Simulation summary

With DFT-r2SCAN, we obtain for W substituting for Sr (5-fold site) in Sr5O4 (I4/m) (1 in 20) a ΔE_sub of 5.85 eV. Calculations on the Se_P defect (site 2 of 6) in Mo₃WP₆As₂ (No. 8) (sublattice concentration 1/18) with DFT-PBEsol yield a ΔE_sub of 1.16 eV. With DFT-PBEsol, we obtain for the Cd_Al defect (site 3 of 3) in Al₂InAg₃Se₆ (No. 82) (sublattice concentration 1/4) a ΔE_sub of 1.58 eV. Calculations on the Bi_Ti defect in magnesium dititanate (No. 15) (sublattice concentration 1/12) with DFT-PBEsol yield a ΔE_sub of 7.43 eV. Calculations on the Ga_B defect in aluminum diboride (No. 191) (sublattice concentration 1/48) with r²SCAN+D4 yield a ΔE_sub of 3.58 eV. Calculations on Rb substituting for Sr in Sr2ZrTiO6 (C2/m) (1 in 6) with DFT-PBEsol yield a ΔE_sub of 4.78 eV. Calculations on the Co_Fe defect in FeZr₅Sb₃ (No. 193) (sublattice concentration 1/4) with DFT-PBEsol yield a ΔE_sub of -0.43 eV. Calculations on the Co_Ni defect (next to 3 Ge, 3 Ni, 1 Pt and 3 Si) in Ni₅Pt₃Ge₃Si₅ (No. 8) (sublattice concentration 1/10) with MACE-MPA-0 (machine-learned potential) yield a ΔE_sub of -0.13 eV. With PET-OMat-S (machine-learned potential), we obtain for Se substituting for Te in In3SbTe2 (C2/m) (1 in 10) a ΔE_sub of -0.25 eV. With DFT-PBEsol, we obtain for Cl substituting for O (site 2 of 2) in Mg2WMoO6 (R3) (1 in 24) a ΔE_sub of 3.56 eV. With PET-OMat-S (machine-learned potential), we obtain for the Hf_Cu defect in orthorhombic CuSrO₂ (sublattice concentration 1/8) a ΔE_sub of -5.58 eV. With MS2, we obtain for P substituting for N (site 2 of 3) in Ba2VN3 (Cmce) (1 in 12) (remark: doubtful: it includes the strain energy of another functional's geometry) a ΔE_sub of 0.73 eV. With DFT-PBEsol, we obtain for the N_B defect in AlRh₅Mg₂B₂ (No. 127) (sublattice concentration 1/8) a ΔE_sub of 2.46 eV. Calculations on the Si_Ga defect (site 2 of 4) in Ga₈PAs₇ (No. 146) (sublattice concentration 1/16) with vdW-DF3-opt1 yield a ΔE_sub of 0.92 eV. With DFT-r2SCAN, we obtain for Hg substituting for Ag in Pd5AgP (P4/mmm) (1 in 4) a ΔE_sub of -0.56 eV. With DFT-HSE06, we obtain for Gd substituting for La (site 2 of 3) in La5NS4 (C2/m) (1 in 15) (remark: doubtful: it includes the strain energy of another functional's geometry) a ΔE_sub of 0.28 eV.